Simulation summary

1. α-cristobalite SiO2(101) with 4.9 single silanols per nm², band of the bend of OH bonded to Ga and Si (one mode per cell) at the reacting site after the step Ga-O-H* + HfCl4 → Ga-O-HfCl3* + HCl (earlier: GaMe3 binds at O-H and loses Me as CH4, then H2O replaces the grafted group's Me with OH, releasing CH4 (twice)), 1.6 nm² cell: PBEsol (remark: not checked against measurements; another conformer than in r2SCAN+rVV10; the product may have lower forms) IR intensity per cell with the field normal to the surface 15 km/mol